Calculated properties

a mean-field microkinetic model on optB88-vdW//rev-vdW-DF2 (worse than guessing on published processes) run on thermal ALD of Rh on Rh(100) using sequential Rh(acac)(cod), O2 and H2 pulses, doses: 10 Pa for 2 s then 100 Pa for 10 s then 100 Pa for 10 s, with 5 s purges, acac: acetylacetonate, cod: 1,5-cyclooctadiene (remark: this model missed its lab check; the model has no sink for the precursor's carbon, so any that stays limits growth; saturation is unsure, as dense layers rebuild the surface) finished: ALD window start temperature (temperature scan 50 to 400 °C) = 150 °C
a mean-field microkinetic model on rev-vdW-DF2 (worse than guessing on published processes) run on three-step thermal Ru ALD (Ru(DMBD)(CO)3 → O3 → H2) on Ru(10-11), doses: 10 Pa for 2 s then 100 Pa for 10 s then 100 Pa for 10 s, with 5 s purges, dmbd: 2,3-dimethylbutadiene (remark: this model missed its lab check; the precursor already loosens a ligand as it lands; the model has no sink for the precursor's carbon, so any that stays limits growth; saturation is unsure, as dense layers rebuild the surface; the precursor may go on decomposing, so the real window may end far lower; the film may be impure) finished: ALD window start temperature (temperature scan 50 to 400 °C) = 50 °C
a mean-field microkinetic model on rev-vdW-DF2 (worse than guessing on published processes) run on thermal Ni(dmap)2/H2O2 ALD process for Ni on Ni(111), doses: 10 Pa for 2 s then 100 Pa for 10 s, with 5 s purges, dmap: 1-dimethylamino-2-propoxide (remark: this model missed its lab check; may miss an oxide, with no Hubbard U; the model has no sink for the precursor's carbon, so any that stays limits growth; rests on which adsorbates are assumed to crowd each other; the precursor may go on decomposing, so the real window may end far lower; the film may be impure) finished: ALD window start temperature (temperature scan 50 to 400 °C) = 250 °C
a mean-field microkinetic model on rev-vdW-DF2 (worse than guessing on published processes) run on Ir(C2H4)2(acac)/H2O thermal ALD process for Ir on Ir(211), doses: 10 Pa for 2 s then 100 Pa for 10 s, with 5 s purges, acac: acetylacetonate (remark: this model missed its lab check; every site acts as a step edge in the model; the model has no sink for the precursor's carbon, so any that stays limits growth; rests on which adsorbates are assumed to crowd each other; the precursor may go on decomposing, so the real window may end far lower; the film may be impure) finished: ALD window start temperature (temperature scan 50 to 400 °C) = 225 °C